Simulation summary

Crystal  System  Functional  Remark  q(EF = E_VBM), 4H-SiC [e]  Stable charge state at the CBM of 4H-SiC [e]
O interstitial near the interface of SiO2 on the (0001) and (000-1) faces of 4H-SiC, model 3  5.6 Å into the 4H-SiC from interface 1, the Si face, (0001), of 4H-SiC against SiO2, bonded to 1 C + 2 Si at charge +2, bonded to 4 Si at charge -2  HISS  one site in one model; shallow levels aren't counted; its depth differs with its charge  1  -2